Calculated properties

Q: What does r²SCAN+rVV10 give for NbS4 in C2/c?
A: The Pugh ratio (K/G) is 2.09, the longitudinal speed of sound is 3.41 km/s, the S-wave velocity V_S is 1.84 km/s, the mean sound velocity v_m is 2.06 km/s, the Debye temperature is 217 K and the minimum lattice thermal conductivity κ_min is 0.50 W/m·K.

Q: What does r²SCAN + SOC give for PTeSe3 in No. 14?
A: The hole-band spin splitting is 0.00 meV, the valence-band spin-splitting coefficient α is 0.00 eV Å, the conduction-band spin splitting is 0.00 meV and the spin-splitting parameter α of the conduction band is 0.00 eV Å.

Q: What does r²SCAN+rVV10 give for C7H6OS in No. 2?
A: The mean C Bader volume is 9.6 Å^3, the mean H Bader volume is 6.0 Å^3, the mean O Bader volume is 18.1 Å^3 and the mean S Bader volume is 25.4 Å^3.

Q: What does r²SCAN give for Ru3Al2B2 in No. 65?
A: The V/N is 11 Å³/atom.

Q: What does r²SCAN give for PdCu2Zn3 in No. 123?
A: The DOS(E_F) is 0.29 per eV per atom.

Task: estimate the r²SCAN+rVV10 result for C15H11NO4 in No. 2.
Answer: electric field gradient V_zz at N 2.58 ×10²¹ V/m², asymmetry parameter η of the N EFG tensor 0.17, magnitude of e²qQ/h at the N site 1.28 MHz and highest nuclear quadrupole resonance frequency of nitrogen 1.01 MHz

Task: estimate the r²SCAN+rVV10 result for Y6IrI10 in P-1.
Answer: C44 13.5 GPa, C55 13.2 GPa, C66 13.2 GPa, C14 0.4 GPa, C15 0.1 GPa and C16 -0.7 GPa

Task: estimate the r²SCAN+rVV10 result for Ba6ZrS8 in No. 225.
Answer: n(Ba 5p) per atom summed over filled states 6.0, occupied Ba 5p band centre relative to the VBM -11.68 eV, n(Zr 4d) per atom summed over filled states 2.5, n(S 3p) per atom summed over filled states 5.3 and occupied S 3p band centre relative to the VBM -1.10 eV

Task: estimate the r²SCAN result for Y6SbS4 in Cmcm.
Answer: unscreened Drude plasma energy 2.25 eV, smallest principal Drude plasma energy ħω_p 2.01 eV, lowest volume plasmon energy E_p 16.89 eV, Q_LSP (−ε′/ε″) at 633 nm 0.45, percentage of solar radiation absorbed by an opaque slab 45 % and visible light transmittance of a 10 nm film 50 %

Q: What does r²SCAN+rVV10 give for NaYIn2Br6 in No. 146?
A: The mean Na Bader volume is 9.3 Å^3, the mean Y Bader volume is 14.6 Å^3, the mean In Bader volume is 33.9 Å^3 and the mean Br Bader volume is 40.0 Å^3.

Task: estimate the r²SCAN+U result for KAgNi2F6 in No. 123.
Answer: ab-plane hole mass 3.4 m_0

Task: estimate the r²SCAN result for Y3Os4Ge13 in No. 223.
Answer: shear modulus 72.9 GPa, E-modulus 184 GPa, Poisson's ratio 0.26, theoretical density 8.90 g cm⁻³, bulk modulus (K) 128 GPa and A^U 0.05

Task: estimate the r²SCAN+U result for MgFeP2O7 in No. 2.
Answer: mean Mg Bader volume 4.8 Å^3, mean Fe Bader volume 10.8 Å^3, mean P Bader volume 2.7 Å^3 and mean O Bader volume 14.3 Å^3

Q: What does r²SCAN give for BaSrCd2O2S2 in No. 156?
A: The n(Ba 5p) per atom summed over filled states is 6.0, the occupied Ba 5p band centre relative to the VBM is -10.65 eV, the n(Cd 4d) per atom summed over filled states is 10, the occupied Cd 4d band centre relative to the VBM is -7.09 eV, the n(O 2p) per atom summed over filled states is 5.4 and the occupied O 2p band centre relative to the VBM is -0.92 eV.

Q: What does r²SCAN shifted to the HSE06 gap give for CsNbO(SO4)2 in No. 62?
A: The refractive index for 589 nm light polarised parallel to the a-axis is 1.69, the refractive index for 589 nm light polarised parallel to the b-axis is 1.71 and the refractive index n in the crystallographic c direction at λ = 589 nm is 1.73.

Task: estimate the r²SCAN+U result for MgZnCoF6 in No. 163.
Answer: mean atoms-in-molecules (AIM) charge on Mg 1.81 e, mean atoms-in-molecules (AIM) charge on Zn 1.52 e, mean atoms-in-molecules (AIM) charge on Co 1.54 e and mean atoms-in-molecules (AIM) charge on F -0.81 e